α-cristobalite SiO2(101) surface with 4.9 single silanol groups per nm², C atom (in C10H10O3Sc; bonded to H, 2 C and Sc; C-C 1.41 to 1.42 Å, C-Sc 2.45 Å; one of 5 alike) of the adsorbed product of the step O-Sc(C5H5)2* + O3 → O-Sc(C5H5)(C5H5O3)* (earlier: ScCp3 binds at O-H and loses Cp as CpH), at a coverage of 0.61/nm²
functional: PBEsol ΔSCF on r2SCAN+rVV10 geometries
remark: its lab check passed, but had no case like this; the product may have lower forms
core-level C 1s binding energy (from the vacuum level of the adsorbate-free surface, calibrated to one measured line): 289.83 eV

bare (-111) surface of monoclinic HfO2, C atom (bonded to 3 H and C; one of 2 alike) of intact adsorbed AlMe2(OiPr), at a coverage of 0.76/nm²
functional: HSE06 ΔSCF on r2SCAN+rVV10 geometries
remark: its lab check passed, but had no case like this
core-level C 1s binding energy (from the vacuum level of the adsorbate-free surface, calibrated to one measured line): 289.94 eV